Task: estimate the GGA-PBEsol result for Rh5Ge (C2/m) (at 6 GPa).
Answer: DOS within ~0.2 eV of EF 1.112 states/eV per atom

Task: estimate the N12 result for TaMo3Ru10Co2 (I4/mmm) (at p = 5 GPa).
Answer: V/N 13.4 Å3/atom